Computed values

ordered SnTe<sub>0.25</sub>Se<sub>1.75</sub> (R3m, no. 160), temperature: 900, bands: hse06
functional: Boltzmann transport with scattering in proportion to the density of states (r²SCAN's bands fitted to HSE06's, with spin-orbit coupling)
Seebeck coefficient without doping at 900 K, with scattering in proportion to the density of states: -307 μV/K

Ag<sub>2</sub>AuGe<sub>2</sub>Si<sub>3</sub>P<sub>6</sub> (I-42m, no. 121), temperature: 900, bands: hse06
functional: Boltzmann transport with scattering in proportion to the density of states (r²SCAN's bands fitted to HSE06's, with spin-orbit coupling)
Seebeck coefficient without doping at 900 K, with scattering in proportion to the density of states: -352 μV/K